Li7Nb7WO24 (R3, rhombohedral); r²SCANh, of the electrons alone, at long wavelengths; refractive index n 1.985; Δn 0.380
WSeS (Pm, monoclinic); Boltzmann equation in r²SCAN+rVV10; off-diagonal fraction κ_OD/κ_L at 300 K (BTE, r2SCAN) 0.00 %; κ_lat anisotropy (most conductive over least conductive direction) at T = 300 K in r2SCAN with a dispersion correction 58.2; lattice thermal conductivity along the least conductive direction at 300 K (BTE, r2SCAN) 1.39 W/m·K; mean fractional phonon linewidth ⟨Γ/ω⟩ at T = 300 K from vdW-corrected r²SCAN 0.2 %; lattice thermal conductivity (κ_xx + κ_yy + κ_zz)/3 at 300 K (r2SCAN, BTE) 48.61 W/m·K
BaPtH3 (I4/mmm); r²SCAN+rVV10; ΔH_f -0.66 eV per atom
ZnInGaAsPS (Cm, monoclinic), donors: 5, acceptors: 5, bias: 0.3; HSE06 with spin-orbit coupling, on the junction's k-mesh; calculated energy gap E_g of the crystal forming the junction (spin-orbit interaction included) 1.54 eV
Gd3ZnO (Pm-3m, cubic); DFT (r2SCAN); volumetric mass density 8.34 g/cm^3; energy relative to competing phases 75 meV per atom; N(E_F) 0.53 per eV per atom
Sc4ZrC2N3 (R-3m), spin-orbit: if heavy; anisotropic Eliashberg theory in r²SCAN; anisotropic Eliashberg T_c (r2SCAN, with any spin-orbit correction) 0.0 K
Na3LiFeH6 (R-3c, rhombohedral); r²SCAN+rVV10; shear modulus G 32 GPa; Young's modulus 75 GPa
BaInO (Pmma); DFT (PBEsol); electrical resistivity at 300 K 38.2 μΩ·cm
BeP2 (I-42d, tetragonal); hybrid DFT (HSE06); ΔH_f -0.29 eV per atom
LaSe (Fm-3m, cubic); a learned potential, quasi-harmonic to first order, on a structure that the potential relaxed and DFT didn't; orientationally averaged coefficient of linear thermal expansion α at 300 K from a machine-learned interatomic potential 10.4 ppm/K; mean linear thermal expansion coefficient from 300 to 1000 K predicted by a machine-learning potential 10.6 ppm/K; mean Grüneisen constant at 300 K using a machine-learned force field 1.73; constant-volume temperature derivative of pressure at 300 K from a machine-learned force field 2.50 MPa/K; MLIP-predicted coefficient of thermal expansion α_a at 300 K 10.4 ppm/K; coefficient of thermal expansion in the b direction at 300 K calculated with a machine learning interatomic potential 10.4 ppm/K
Tl5SrTiTaSe8 (P2, monoclinic), (1 2 0) face; r²SCAN+rVV10; surface energy γ 0.36 J/m²
calcite-type GaBO3, temperature: 300; hybrid DFT (HSE06); lattice contribution to the thermal conductivity at 300 K, maximum over all directions (Boltzmann transport, HSE06) 15.87 W/m·K; orientation-averaged phonon thermal conductivity at 300 K excluding phonon-isotope scattering (BTE with the HSE06 hybrid functional) 15.94 W/m·K; Γ_4ph/Γ_total of heat-carrying modes (300 K, BTE, HSE06) 2.9 %; κ-weighted median phonon MFP (HSE06, BTE, 300 K) 34.3 nm; κ_ph(300 K) along a from HSE06 Boltzmann transport calculations 15.54 W/m·K; b-axis lattice thermal conductivity at 300 K (HSE06, phonon BTE) 15.54 W/m·K
FeGeSi (Cmce, orthorhombic); DFT (r2SCAN); magnetic moment 0.00 μ_B/atom
MgAs2O4 (P42/mbc, tetragonal); hybrid DFT (HSE06); average volume per atom 14.1 Å³/atom
AgScSe2 (Fd-3m, cubic), temperature: 300, bands: hse06, carriers: holes, doping: 19; AMSET without the carriers' screening of phonons (r²SCAN's bands fitted to HSE06's, with spin-orbit coupling); hole mobility at 300 K (AMSET) 32 cm²/(V s); AMSET hole mobility along the second-best axis at 300 K 32 cm²/(V s); POP share of the total hole scattering rate at 300 K (pure crystal) 97 %; 1/τ_POP (holes, pure crystal, 300 K) 98.8 per ps; hole mobility at p = 10¹⁹ cm⁻³ and 300 K (AMSET) 28 cm²/(V s); AMSET electrical conductivity at 300 K for a hole concentration of 10¹⁹ cm⁻³ 45 S/cm
Cd2Hf(CN2)N2 (P-3m1, trigonal); DFT (r2SCAN); average volume per atom 13.9 Å³/atom